compound & symmetry & system & theory & remark & result \\
\hline
WSi2C3 & P3m1 & neutral C vacancy (next to 3 Si and 1 W), 24-atom cell, from the pure elements & DFT-r2SCAN & - & ΔEf 2.2 eV \\
CoCu5Al4(010) surface & C2/m & 7.9 Å thick layer & BEEF-vdW & doubtful & workfunction 4.8 eV \\
Pt4Se7Te & P3m1 & As_Se defect (site 1 of 7), 1 of 21 replaced & HSE06+D3(BJ) & - & density of electronic states g(E) within roughly 0.4 eV on either side of the Fermi level 0.136 states/eV per atom \\
V2MoGe6 & C222 & neutral V-on-Ge antisite (next to 5 Ge, 3 Mo and 2 V), 36-atom cell & HSEsol & - & density of electronic states g(E) within roughly 0.4 eV on either side of the Fermi level 0.356 states/eV per atom \\
PdTe2 (palladium ditelluride) & P-3m1 & In_Pd defect, 1 of 9 replaced & SevenNet-l3i5 (machine-learned potential) & - & substitutional energy 0.9 eV \\
AlB2-type scandium diboride & P6/mmm & N_B defect, 1 of 16 replaced & DFT (LDA) & - & substitutional energy -0.2 eV \\
LaTl5Te4(010) surface & C2/m & 6.9 Å thick layer & DFT-HSE06 & - & computed lowest direct band-gap energy E_dir 1.176 eV \\
CrRh2Pt3 & Cm & - & DFT-PBEsol & - & magnetic moment per atom 0.1 μB/atom \\
Zr4PtAg & P4/mmm & neutral Ag_Zr defect (14-fold site), 24-atom supercell, referenced to the pure elements & DFT-PBEsol & - & ΔEf 0.9 eV \\
Nb2MoCN2 & P3m1 & Sb_Nb defect (next to 3 C and 3 N), 1 of 8 replaced & DFT-PBEsol & - & density of electronic states g(E) within roughly 0.4 eV on either side of the Fermi level 0.138 states/eV per atom \\
CaGe2 (calcium digermanide) & P-3m1 & Hf_Ca defect (7-fold site), 1 of 12 replaced & DFT-r2SCAN & - & unit-cell parameter a 3.976 Å; unit-cell edge length c 20.37 Å; average of the 7 shortest interatomic distances from the doping site 2.859 Å; lattice volume change on a per-atom basis -1.752 % \\
β-TaNO(110) surface & P21/c & 3.5 Å thick layer & PET-OMat-S (machine-learned potential) & - & surface energy 1.2 J m-2 \\